Relaxed structures from a DFT study of Re on Si's site in SiGe (F-43m)

They can include metastable forms and reference structures, such as a clean host or a free molecule. Learned potentials proposed many of the starting structures, and made any amorphous part.

A periodic cell (Ge256ReSi255, charge -1), relaxed in r2SCAN:
512
Lattice="0 0 22.1869 -22.1869 0 0 0 -22.1869 0" pbc="T T T"
Ge -16.639 -19.414 0.001
Ge -5.549 -19.415 0.002
Ge 0 -19.413 0
Ge -19.414 -16.64 0
Ge -13.866 -16.641 0.001
Ge -8.319 -16.641 -0.001
Ge -2.774 -16.641 0
Ge -16.64 -13.866 0
Ge -11.093 -13.867 0.001
Ge -5.547 -13.866 0
Ge 0 -13.867 0
Ge -19.413 -11.093 0
Ge -13.867 -11.093 0
Ge -8.321 -11.092 0.001
Ge -2.774 -11.093 0
Ge -16.64 -8.319 0
Ge -11.095 -8.319 0
Ge -5.548 -8.319 0.001
Ge 0 -8.32 0
Ge -19.414 -5.546 0
Ge -13.865 -5.544 0.002
Ge -2.774 -5.545 0.001
Ge -16.64 -2.774 0
Ge -11.095 -2.774 0.005
Ge -0.001 -2.773 0.001
Ge -19.413 0 0.001
Ge -8.319 0.002 0.004
Ge -2.774 0.002 0
Si -20.801 -20.801 1.387
Si -15.251 -20.8 1.387
Si -9.712 -20.796 1.382
Si -4.163 -20.803 1.39
Si -18.027 -18.027 1.386
Si -12.481 -18.029 1.386
Si -6.937 -18.03 1.39
Si -1.387 -18.027 1.387
Si -20.801 -15.253 1.386
Si -15.254 -15.253 1.386
Si -9.708 -15.256 1.387
Si -4.161 -15.254 1.387
Si -18.027 -12.48 1.386
Si -12.48 -12.48 1.387
Si -6.934 -12.48 1.387
Si -1.387 -12.48 1.386
Si -20.801 -9.707 1.387
Si -15.254 -9.707 1.387
Si -9.707 -9.704 1.387
Si -4.16 -9.707 1.386
Si -18.027 -6.933 1.387
Si -12.477 -6.93 1.39
Si -6.934 -6.931 1.387
Si -1.387 -6.933 1.386
Si -20.801 -4.159 1.387
Si -15.251 -4.157 1.39
Si -9.702 -4.165 1.381
Si -4.163 -4.16 1.386
Si -18.025 -1.386 1.387
Si -12.486 -1.381 1.381
Si -6.929 -1.392 1.382
Si -1.389 -1.387 1.387
Ge -19.413 -19.414 2.774
Ge -13.874 -19.406 2.778
Ge -8.319 -19.418 2.772
Ge -2.774 -19.413 2.772
Ge -16.645 -16.636 2.774
Ge -11.092 -16.644 2.775
Ge -5.547 -16.641 2.772
Ge 0 -16.64 2.773
Ge -19.415 -13.865 2.773
Ge -13.866 -13.867 2.774
Ge -8.32 -13.868 2.773
Ge -2.773 -13.866 2.773
Ge -16.641 -11.094 2.773
Ge -11.093 -11.092 2.774
Ge -5.548 -11.092 2.774
Ge 0.001 -11.094 2.773
Ge -19.414 -8.32 2.773
Ge -13.867 -8.319 2.772
Ge -8.321 -8.316 2.775
Ge -2.769 -8.324 2.774
Ge -5.54 -5.553 2.778
Ge -16.64 -5.547 2.772
Ge -11.095 -5.542 2.772
Ge -0.001 -5.546 2.774
Ge -19.412 -2.773 2.774
Ge -13.862 -2.774 2.772
Ge -8.326 -2.768 2.778
Ge -2.777 -2.772 2.775
Ge -16.636 -0.001 2.775
Ge -11.089 -0.006 2.778
Ge -5.552 0.002 2.772
Ge -0.001 0 2.773
Si -18.025 -20.801 4.159
Si -12.485 -20.796 4.155
Si -6.929 -20.795 4.165
Si -1.389 -20.801 4.16
Si -20.801 -18.027 4.16
Si -15.26 -18.021 4.159
Si -9.707 -18.034 4.159
Si -4.154 -18.021 4.161
Si -18.03 -15.251 4.16
Si -12.48 -15.256 4.159
Si -6.934 -15.256 4.16
Si -1.384 -15.251 4.16
Si -20.801 -12.48 4.16
Si -15.254 -12.48 4.16
Si -9.707 -12.48 4.16
Si -4.161 -12.48 4.16
Si -18.03 -9.71 4.16
Si -12.48 -9.704 4.16
Si -6.934 -9.705 4.159
Si -1.385 -9.709 4.16
Si -20.801 -6.933 4.16
Si -15.26 -6.94 4.161
Si -9.707 -6.926 4.16
Si -4.155 -6.939 4.159
Si -18.025 -4.16 4.16
Si -12.486 -4.165 4.165
Si -6.929 -4.165 4.155
Si -1.389 -4.16 4.159
Si -20.801 -1.387 4.16
Si -15.247 -1.387 4.16
Re -9.707 -1.386 4.16
Si -4.168 -1.387 4.159
Ge -16.64 -19.413 5.548
Ge -11.095 -19.418 5.548
Ge -5.54 -19.406 5.542
Ge -0.001 -19.414 5.546
Ge -19.414 -16.64 5.547
Ge -13.867 -16.641 5.548
Ge -8.322 -16.644 5.545
Ge -2.769 -16.636 5.546
Ge -16.641 -13.866 5.547
Ge -11.093 -13.868 5.546
Ge -5.548 -13.867 5.546
Ge 0.001 -13.865 5.547
Ge -19.415 -11.095 5.547
Ge -13.866 -11.092 5.546
Ge -8.32 -11.092 5.547
Ge -2.773 -11.094 5.547
Ge -16.645 -8.324 5.546
Ge -11.092 -8.316 5.546
Ge -5.547 -8.319 5.548
Ge 0 -8.32 5.547
Ge -13.875 -5.554 5.543
Ge -19.413 -5.546 5.546
Ge -8.319 -5.542 5.548
Ge -2.774 -5.547 5.548
Ge -16.636 -2.772 5.546
Ge -11.089 -2.768 5.541
Ge -5.552 -2.774 5.548
Ge -0.001 -2.773 5.547
Ge -19.413 0 5.546
Ge -13.863 0.002 5.548
Ge -8.325 -0.004 5.542
Ge -2.778 -0.001 5.545
Si -20.801 -20.801 6.933
Si -15.251 -20.803 6.93
Si -9.702 -20.795 6.938
Si -4.163 -20.8 6.933
Si -18.027 -18.027 6.933
Si -12.477 -18.03 6.93
Si -6.934 -18.029 6.933
Si -1.387 -18.027 6.933
Si -20.801 -15.253 6.933
Si -15.254 -15.254 6.933
Si -9.707 -15.256 6.933
Si -4.16 -15.254 6.933
Si -18.027 -12.48 6.933
Si -12.48 -12.48 6.933
Si -6.934 -12.48 6.933
Si -1.387 -12.48 6.933
Si -20.801 -9.707 6.933
Si -15.254 -9.707 6.933
Si -9.708 -9.705 6.933
Si -4.161 -9.707 6.933
Si -18.027 -6.934 6.933
Si -12.48 -6.931 6.933
Si -6.937 -6.93 6.93
Si -1.387 -6.933 6.933
Si -20.801 -4.16 6.933
Si -15.251 -4.16 6.933
Si -9.712 -4.165 6.937
Si -4.163 -4.157 6.93
Si -18.025 -1.387 6.933
Si -12.485 -1.392 6.938
Si -6.929 -1.381 6.938
Si -1.389 -1.386 6.933
Ge -19.414 -19.413 8.32
Ge -13.865 -19.415 8.318
Ge -8.325 -19.406 8.327
Ge -2.775 -19.414 8.319
Ge -16.64 -16.641 8.32
Ge -11.095 -16.641 8.32
Ge -5.548 -16.641 8.319
Ge 0 -16.64 8.32
Ge -19.414 -13.867 8.32
Ge -13.867 -13.866 8.32
Ge -8.321 -13.867 8.319
Ge -2.774 -13.867 8.32
Ge -16.64 -11.093 8.32
Ge -11.093 -11.093 8.319
Ge -5.547 -11.093 8.32
Ge -0.001 -11.093 8.32
Ge -19.414 -8.32 8.32
Ge -13.866 -8.319 8.319
Ge -8.319 -8.319 8.321
Ge -2.774 -8.319 8.32
Ge -11.089 -5.553 8.327
Ge -16.639 -5.545 8.319
Ge -5.549 -5.544 8.318
Ge 0 -5.546 8.32
Ge -19.413 -2.773 8.319
Ge -13.874 -2.769 8.327
Ge -8.319 -2.774 8.315
Ge -2.774 -2.774 8.32
Ge -16.64 0.002 8.32
Ge -11.095 0.002 8.315
Ge -5.54 -0.004 8.327
Ge -0.001 0 8.319
Si -18.027 -20.801 9.706
Si -12.477 -20.803 9.704
Si -6.934 -20.8 9.704
Si -1.387 -20.8 9.706
Si -20.801 -18.027 9.706
Si -15.252 -18.029 9.704
Si -9.706 -18.021 9.713
Si -4.161 -18.027 9.706
Si -18.027 -15.254 9.706
Si -12.48 -15.254 9.706
Si -6.934 -15.253 9.707
Si -1.387 -15.254 9.706
Si -20.801 -12.48 9.706
Si -15.254 -12.48 9.706
Si -9.707 -12.48 9.706
Si -4.161 -12.48 9.706
Si -18.027 -9.707 9.706
Si -12.481 -9.707 9.707
Si -6.934 -9.707 9.706
Si -1.388 -9.706 9.706
Si -20.801 -6.933 9.707
Si -15.253 -6.933 9.706
Si -9.708 -6.939 9.712
Si -4.163 -6.931 9.704
Si -18.027 -4.16 9.707
Si -12.481 -4.16 9.704
Si -6.937 -4.157 9.704
Si -1.387 -4.159 9.706
Si -20.801 -1.387 9.706
Si -15.26 -1.387 9.712
Si -9.707 -1.387 9.699
Si -4.154 -1.386 9.713
Ge -16.64 -19.413 11.093
Ge -11.095 -19.413 11.092
Ge -5.548 -19.414 11.092
Ge 0 -19.413 11.093
Ge -19.414 -16.64 11.093
Ge -13.867 -16.641 11.093
Ge -8.321 -16.636 11.098
Ge -2.774 -16.641 11.093
Ge -16.64 -13.867 11.093
Ge -11.094 -13.866 11.094
Ge -5.547 -13.867 11.093
Ge 0 -13.867 11.093
Ge -19.414 -11.093 11.093
Ge -13.867 -11.093 11.093
Ge -8.32 -11.094 11.094
Ge -2.774 -11.093 11.093
Ge -16.64 -8.319 11.093
Ge -11.093 -8.324 11.098
Ge -5.547 -8.319 11.093
Ge -0.001 -8.32 11.093
Ge -19.414 -5.546 11.093
Ge -13.866 -5.545 11.093
Ge -8.319 -5.547 11.093
Ge -2.774 -5.546 11.093
Ge -16.645 -2.773 11.098
Ge -11.092 -2.772 11.09
Ge -5.547 -2.774 11.092
Ge 0 -2.773 11.094
Ge -19.414 0 11.094
Ge -13.867 0.002 11.093
Ge -8.322 -0.001 11.089
Ge -2.769 0 11.098
Si -20.801 -20.8 12.48
Si -15.254 -20.801 12.48
Si -9.707 -20.801 12.478
Si -4.16 -20.8 12.48
Si -18.027 -18.027 12.479
Si -12.48 -18.027 12.48
Si -6.934 -18.027 12.48
Si -1.387 -18.027 12.479
Si -20.801 -15.254 12.48
Si -15.254 -15.254 12.479
Si -9.707 -15.251 12.483
Si -4.161 -15.254 12.479
Si -18.027 -12.48 12.48
Si -12.481 -12.48 12.48
Si -6.934 -12.48 12.48
Si -1.387 -12.48 12.48
Si -20.801 -9.706 12.48
Si -15.254 -9.706 12.48
Si -9.707 -9.709 12.483
Si -4.161 -9.706 12.479
Si -18.027 -6.933 12.48
Si -12.481 -6.933 12.48
Si -6.934 -6.933 12.48
Si -1.388 -6.933 12.479
Si -20.801 -4.16 12.48
Si -15.254 -4.16 12.48
Si -9.708 -4.16 12.478
Si -4.161 -4.159 12.48
Si -18.03 -1.386 12.483
Si -12.48 -1.387 12.478
Si -6.934 -1.386 12.478
Si -1.384 -1.387 12.483
Ge -19.414 -19.413 13.866
Ge -13.867 -19.413 13.867
Ge -8.321 -19.414 13.866
Ge -2.774 -19.413 13.867
Ge -16.64 -16.64 13.866
Ge -11.094 -16.64 13.867
Ge -5.547 -16.64 13.867
Ge 0 -16.64 13.867
Ge -19.414 -13.867 13.867
Ge -13.867 -13.867 13.867
Ge -8.32 -13.865 13.868
Ge -2.774 -13.867 13.867
Ge -16.64 -11.093 13.867
Ge -11.094 -11.094 13.868
Ge -5.547 -11.093 13.867
Ge 0 -11.093 13.867
Ge -19.414 -8.32 13.867
Ge -13.867 -8.32 13.867
Ge -8.32 -8.32 13.867
Ge -2.774 -8.32 13.867
Ge -16.64 -5.546 13.867
Ge -11.093 -5.546 13.866
Ge -5.547 -5.546 13.867
Ge 0 -5.546 13.867
Ge -19.415 -2.773 13.868
Ge -13.866 -2.773 13.866
Ge -8.32 -2.773 13.866
Ge -2.773 -2.773 13.867
Ge -16.641 0.001 13.867
Ge -11.093 0 13.866
Ge -5.548 0 13.866
Ge 0.001 0.001 13.868
Si -18.027 -20.8 15.253
Si -12.48 -20.801 15.253
Si -6.934 -20.801 15.253
Si -1.387 -20.8 15.253
Si -20.801 -18.027 15.253
Si -15.254 -18.027 15.253
Si -9.707 -18.027 15.253
Si -4.161 -18.027 15.253
Si -18.027 -15.254 15.253
Si -12.481 -15.253 15.253
Si -6.934 -15.253 15.253
Si -1.387 -15.254 15.253
Si -20.801 -12.48 15.253
Si -15.254 -12.48 15.253
Si -9.707 -12.48 15.253
Si -4.161 -12.48 15.253
Si -18.027 -9.706 15.253
Si -12.481 -9.707 15.253
Si -6.934 -9.707 15.253
Si -1.387 -9.706 15.253
Si -20.801 -6.933 15.253
Si -15.254 -6.933 15.254
Si -9.707 -6.933 15.253
Si -4.161 -6.933 15.253
Si -18.027 -4.16 15.253
Si -12.48 -4.159 15.253
Si -6.934 -4.159 15.253
Si -1.387 -4.16 15.253
Si -20.801 -1.386 15.253
Si -15.254 -1.386 15.253
Si -9.707 -1.387 15.253
Si -4.161 -1.387 15.253
Ge -16.64 -19.413 16.64
Ge -11.093 -19.414 16.641
Ge -5.547 -19.413 16.64
Ge 0 -19.413 16.64
Ge -19.414 -16.64 16.64
Ge -13.867 -16.64 16.64
Ge -8.32 -16.64 16.64
Ge -2.774 -16.64 16.64
Ge -16.64 -13.867 16.64
Ge -11.094 -13.865 16.639
Ge -5.547 -13.867 16.64
Ge 0 -13.867 16.64
Ge -19.414 -11.093 16.64
Ge -13.867 -11.093 16.64
Ge -8.32 -11.094 16.639
Ge -2.774 -11.093 16.64
Ge -16.64 -8.319 16.641
Ge -11.094 -8.32 16.64
Ge -5.547 -8.32 16.64
Ge 0 -8.319 16.64
Ge -19.413 -5.546 16.641
Ge -13.867 -5.546 16.64
Ge -8.321 -5.546 16.641
Ge -2.774 -5.546 16.64
Ge -16.641 -2.773 16.64
Ge -11.093 -2.773 16.642
Ge -5.548 -2.773 16.641
Ge 0.001 -2.773 16.639
Ge -19.415 0.001 16.639
Ge -13.866 0 16.641
Ge -8.32 0 16.641
Ge -2.773 0.001 16.64
Si -20.801 -20.8 18.026
Si -15.254 -20.8 18.027
Si -9.708 -20.801 18.029
Si -4.161 -20.801 18.026
Si -18.027 -18.027 18.027
Si -12.481 -18.027 18.026
Si -6.934 -18.027 18.026
Si -1.388 -18.027 18.027
Si -20.801 -15.254 18.027
Si -15.254 -15.254 18.027
Si -9.707 -15.251 18.024
Si -4.161 -15.254 18.027
Si -18.027 -12.48 18.027
Si -12.481 -12.48 18.026
Si -6.934 -12.48 18.026
Si -1.387 -12.48 18.027
Si -20.801 -9.706 18.027
Si -15.254 -9.706 18.027
Si -9.707 -9.71 18.024
Si -4.161 -9.706 18.027
Si -18.027 -6.933 18.027
Si -12.48 -6.933 18.027
Si -6.934 -6.933 18.027
Si -1.387 -6.933 18.027
Si -20.801 -4.16 18.027
Si -15.254 -4.159 18.027
Si -9.707 -4.159 18.029
Si -4.16 -4.16 18.027
Si -18.03 -1.387 18.024
Si -12.48 -1.386 18.029
Si -6.934 -1.387 18.029
Si -1.385 -1.386 18.024
Ge -19.414 -19.413 19.414
Ge -13.866 -19.414 19.415
Ge -8.319 -19.413 19.414
Ge -2.774 -19.413 19.414
Ge -16.64 -16.64 19.414
Ge -11.093 -16.636 19.409
Ge -5.547 -16.641 19.414
Ge 0 -16.64 19.414
Ge -19.414 -13.867 19.414
Ge -13.867 -13.866 19.414
Ge -8.32 -13.866 19.413
Ge -2.774 -13.867 19.414
Ge -16.64 -11.093 19.414
Ge -11.094 -11.093 19.413
Ge -5.547 -11.093 19.414
Ge 0 -11.093 19.414
Ge -19.413 -8.319 19.414
Ge -13.867 -8.319 19.414
Ge -8.321 -8.324 19.409
Ge -2.774 -8.319 19.414
Ge -16.64 -5.546 19.414
Ge -11.095 -5.547 19.414
Ge -5.548 -5.545 19.415
Ge 0 -5.546 19.414
Ge -19.414 -2.773 19.413
Ge -13.867 -2.774 19.414
Ge -8.321 -2.772 19.418
Ge -2.769 -2.773 19.409
Ge -16.645 0 19.409
Ge -11.092 -0.001 19.418
Ge -5.547 0.002 19.414
Ge 0 0.001 19.413
Si -18.027 -20.8 20.8
Si -12.48 -20.8 20.803
Si -6.937 -20.803 20.803
Si -1.387 -20.801 20.8
Si -20.801 -18.027 20.8
Si -15.253 -18.027 20.801
Si -9.708 -18.021 20.794
Si -4.163 -18.029 20.802
Si -18.027 -15.254 20.8
Si -12.481 -15.253 20.8
Si -6.934 -15.253 20.8
Si -1.388 -15.254 20.8
Si -20.801 -12.48 20.8
Si -15.254 -12.48 20.8
Si -9.707 -12.48 20.8
Si -4.161 -12.48 20.8
Si -18.027 -9.706 20.801
Si -12.48 -9.706 20.8
Si -6.934 -9.707 20.8
Si -1.387 -9.706 20.8
Si -20.801 -6.933 20.8
Si -15.252 -6.931 20.802
Si -9.706 -6.939 20.794
Si -4.161 -6.933 20.801
Si -18.027 -4.159 20.8
Si -12.477 -4.157 20.803
Si -6.934 -4.16 20.803
Si -1.387 -4.16 20.8
Si -20.801 -1.387 20.8
Si -15.26 -1.386 20.794
Si -9.707 -1.387 20.807
Si -4.155 -1.387 20.794
Ge -11.089 -19.406 22.18
Ge -8.324 -5.554 22.179
Ge -5.54 -2.769 22.18
Ge -13.875 -0.004 22.179
